formula, case, theory, remark, enthalpy of mixing from the two-dimensional end members AlNbTe4 and AlTaTe4 of the same structure type [meV per atom]
ordered AlTa0.25Nb0.75Te4, ultrathin sheet, PBE, doubtful: it includes the strain energy of another functional's geometry, -0.318